DFT results

When a Ga atom (bonded to 4 O; 2.76 Å from the defect) at interstitial H (charge +1; as a hydroxyl; nearest metals Zn at 2.4 Å, Zn at 2.4 Å, In at 2.5 Å, In at 2.6 Å and Ga at 2.7 Å) in amorphous In-Ga-Zn oxide (In:Ga:Zn = 2:1:2) is calculated with DFT-r2SCAN (remark: not checked against measurements; a learned potential made the glass; without the cell's charged background, about 0.2 eV higher per unit of positive charge; with the core hole its sign may differ), the Ga 1s binding energy shift without final-state effects, relative to the Ga average in the defect-free film is 0.32 eV and the initial-state Ga 1s core-level shift (CLS) from the same atom's binding energy in the pristine structure is 0.15 eV.
When the gas-phase proton-transfer reaction SiCl4 + CH3SH → SiCl3SCH3 + HCl is calculated with transition-state theory with Eckart tunneling on PW6B95-D3(BJ)//ωB97X-D3(BJ) (remark: the same calculation in ωB97M-V missed its lab check on rates), the log10(k∞/cm³ molecule⁻¹ s⁻¹) at 100 °C is -31.3, the log10(k∞/cm³ molecule⁻¹ s⁻¹) at 200 °C is -27.6, the log10(k∞/cm³ molecule⁻¹ s⁻¹) at 300 °C is -25.2 and the log10(k∞/cm³ molecule⁻¹ s⁻¹) at 400 °C is -23.5.
We ran rev-vdW-DF2 on BH3 adsorbed on Rh(111) precovered with 11.9 F per nm² (1.01 nm² cell) and found that its net charge of the adsorbed species by Bader analysis is 0.24 e, its ΔWF on adsorption is -0.38 eV and its upper end of the adsorbate's harmonic vibrational spectrum is 2534 cm⁻¹.
We ran RPBE on rescaled r2SCAN geometries on interstitial F in Ta5N6 (P63/mcm) (most stable site, F next to 6 N and 2 Ta, F taken from HF with release of H2) (remark: not checked against measurements; the real crystal is probably full of vacancies, unlike this ideal one) and found that its solution energy without ZPE correction is 3.10 eV and its dissolution energy with r2SCAN zero-point correction is 3.06 eV.
When the loss of one H atom from adsorbed CH3OH to the Ru(10-15) surface, leaving CH2OH* and H*, at an oxygen precoverage of 8.9 atoms per nm² (1.35 nm² cell) is calculated with rev-vdW-DF2 (remark: this method missed its lab check on clean surfaces' barriers; the layer rearranges into a higher form than its reference, and a lower one may exist; the search may have missed a lower arrangement of the layer; any barrier to entering the layer is left out), the transition-state energy referenced to the vapor-phase reactant is -0.16 eV.
When Al(CH3) adsorbed on Al-terminated D023-ZrAl3(110) is calculated with optB88-vdW//rev-vdW-DF2 (remark: the same calculation in rev-vdW-DF2 missed its lab check), the E_form (ref. Al(s), CH4(g), H2(g)) is 0.10 eV.
We ran rev-vdW-DF2 on Co(CH2CHCH)(CO)3* → Co(CO)3* + CH2CHCH* on Co/Si-terminated CoSi2(110) (remark: further bonds break past the saddle) and found that its Co–C distance in the transition state, breaking bond is 2.51 angstrom, its modulus of the imaginary harmonic frequency of the transition structure on a rigid slab is 76 cm⁻¹, its Q_ads^TS (Bader, net) is -1.57 e and its ΔZPE‡ (forward) is -0.04 eV.
We ran HISS on V_Si near the SiO2/Si(111) interface (1.5 Å into the Si from interface 2, at a site bonded to 4 Si, Fermi level at the VBM of Si, against Si) (remark: one site in one model; the defect moves or rebonds away from this site; not checked against measurements) and found that its formation energy for a defect charge of +2 is 4.05 eV and its formation energy for a defect charge of +1 is 3.73 eV.
We ran r2SCAN+rVV10 on r2SCAN geometries on the recoil ejection of MoN from the surface of initially bare Mo(110), then modified (added N: 4.8 per nm²) (kick along the outward normal to the group MoN as a whole with ligands that it shared with its neighbours, which has 10 Mo-Mo, 1 Mo-N and 2 N-Mo bonds to the surface and whose Mo lies 0.94 Å below the highest atom, 0.84 nm² cell at 0 K) (remark: the same calculation in r2SCAN missed its lab check on differences between elements' cohesive energies) and found that its rigid separation energy of neutral MoN from the surface (no atoms relaxed) is 11.83 eV.
When an F atom (bonded to C; one of 2 alike) of intact adsorbed CF2 on bare α-Al2O3(0001) (coverage 0.73 per nm²) is calculated with r2SCAN on r2SCAN+rVV10 geometries (remark: at best metastable, as a reacted form is lower), the Q_Bader of F (ground state) is -0.67 e.
When YCoSi2 (Cmcm) is calculated with DFT-HSE06 (remark: not checked against measurements), the areal ballistic conductance for transport normal to the (111) plane is 0.680 ×10¹⁵ S/m² and the ballistic conductance per area, mean over all planes is 0.583 ×10¹⁵ S/m².
We ran r2SCAN on HSE06 geometries on Si_Hf–S_O in monoclinic hafnia (charge -1, spin 1/2, on the O site with 4 Hf at a mean 2.20 Å, about C1 symmetry, nucleus: S with 1 Si at 2.26 Å and 3 Hf at 2.46 to 2.50 Å, part of the defect, 2.26 Å from the atom with the most spin) (remark: this charge is never the stable one) and found that its ³³S quadrupolar coupling constant CQ is -12.7 MHz and its spin-up minus spin-down electron count in the atom's Voronoi cell is 0.135 electrons.